Task: estimate the r²SCAN result for the (0 0 1) facet of Hf4O7(CO3) (P-1).
Answer: surface energy 0.42 J/m²

Task: estimate the r²SCAN result for scandium diboride(1 1 2) surface (I41/amd).
Answer: surface energy 2.11 J/m²

Q: What does r2SCAN+rVV10 give for Li7CuGa8S16(1 1 2) surface (P-4)?
A: The surface energy is 0.75 J/m².

Task: estimate the r²SCAN result for KY2CuS4(0 0 1) surface (Cmcm).
Answer: surface energy 0.55 J/m²

Task: estimate the r2SCAN+rVV10 result for the (010) surface of GaOBr (Pca21).
Answer: surface energy 0.11 J/m²

Task: estimate the r²SCAN result for BaCaSn(0 0 1) surface (Pnma).
Answer: surface energy 0.60 J/m²

Q: What does GGA-PBEsol give for the (115) surface of Be2Ga2Al4O11 (C2/c)?
A: The surface energy is 1.52 J/m².

Task: estimate the r2SCAN+rVV10 result for La32BTe23(1 2 1) surface (I-4).
Answer: surface energy 0.94 J/m²

Task: estimate the r2SCAN+rVV10 result for the (10-1) surface of UO2(SeO3) (P21/m) (remark: perhaps lowered by a distortion).
Answer: surface energy 0.54 J/m²

Q: What does r²SCAN give for HfZn(01-12) surface (R-3m)?
A: The surface energy is 1.92 J/m².

Task: estimate the r²SCAN result for Mn2FePt5(1 1 3) surface (P4/mmm).
Answer: surface energy 1.93 J/m²

Task: estimate the r²SCAN result for aluminium telluride(2 0 1) surface (Cc).
Answer: surface energy 0.32 J/m²